| crystal | case | functional | remark | result |
|---|---|---|---|---|
| OH/H-terminated Si0.5Ge0.5(100) (Si-OH and Ge-H on every dimer, alternating from side to side along the row) | reaction O-H* + MoCl5 → O-MoCl4* + HCl at a full inhibitor layer of (dimethylamino)trimethylsilane (bound by SiMe3(NMe2) + H* → SiC3H9* + C2H7N; 3.3 per nm²), less one molecule per cell,, 1.22 nm² cell, gas at 10 Pa | transition-state theory on rev-vdW-DF2//r2SCAN+rVV10 | not checked against measurements; an electron may have moved between the precursor and the surface; one random arrangement of the alloy; with estimated vibrations | log10 of the net rate per site in s⁻¹ at 250 °C, ignoring competing reactions -0.4; log10 of the net rate per site in s⁻¹ at 400 °C, ignoring competing reactions -0.5; log10 of the net rate per site in s⁻¹ at 550 °C, ignoring competing reactions -0.6 |
| clean TiN(100) | reaction [C9H15N2]* + Ru(tmm)(CO)3 → [C9H15N2]Ru(tmm)(CO)2* + CO (Ru(tmm)(CO)3 = tricarbonyl(trimethylenemethane)ruthenium) at a full inhibitor layer of 1,3-diisopropylimidazol-2-ylidene (bound by IiPr → C9H15N2* + ½ H2; 1.7 per nm²), less one molecule per cell,, 1.78 nm² cell, gas at 10 Pa | transition-state theory on optB88-vdW//r2SCAN+rVV10 | not checked against measurements; a lower path may exist; an upper limit; from a constrained structure, not a true saddle; other bonds change too; the final products' energy is unknown; the true top may be higher; with estimated vibrations | log10 of the net rate per site in s⁻¹ at 150 °C, ignoring competing reactions -23.8; log10 of the net rate per site in s⁻¹ at 250 °C, ignoring competing reactions -19.2; log10 of the net rate per site in s⁻¹ at 350 °C, ignoring competing reactions -16.5 |
| hydroxylated monoclinic ZrO2(-111), with 4.5 bridging OH per nm², carrying the product of O-H* + Ru(PhEt)(Et-chd) → O-Ru(PhEt)(Et-chd·H)* | reaction Ru(PhEt)(Et-chd·H)* + H2 → Ru(Et-chd·H)(H2)* + PhEt (with further changes of bonds, with the co-reactant's H-H bond parted), 1.33 nm² cell, gas at 10 Pa | transition-state theory on r2SCAN+rVV10 | not checked against measurements; a lower path may exist; an unconfirmed saddle; other bonds change too; the saddle may be that of another motion; with estimated vibrations | log10 of the net rate per site in s⁻¹ at 150 °C, ignoring competing reactions -12.0; log10 of the net rate per site in s⁻¹ at 250 °C, ignoring competing reactions -9.2; log10 of the net rate per site in s⁻¹ at 350 °C, ignoring competing reactions -7.3; log10 of the net rate per site in s⁻¹ at 450 °C, ignoring competing reactions -6.0 |
| OH-terminated amorphous SiO2 (4.1 OH nm⁻²) | reaction O-[C3H9Si]* + Si(OH)(OtBu)3 → O-Si(OtBu)3* + [C3H9Si]OH (Si(OH)(OtBu)3 = tris(tert-butoxy)(hydroxy)silane) at a full inhibitor layer of (dimethylamino)trimethylsilane (bound by SiMe3(NMe2) + H* → SiC3H9* + C2H7N; 2.8 per nm²), less one molecule per cell,, 1.45 nm² cell, gas at 10 Pa | transition-state theory on ωB97M-V//r2SCAN+rVV10 | not checked against measurements; a higher saddle may lie on the way; one patch of a glass that a learned potential made; the slab has a lower form; with estimated vibrations | log10 of the net rate per site in s⁻¹ at 150 °C, ignoring competing reactions -30.1; log10 of the net rate per site in s⁻¹ at 250 °C, ignoring competing reactions -25.1; log10 of the net rate per site in s⁻¹ at 350 °C, ignoring competing reactions -21.7 |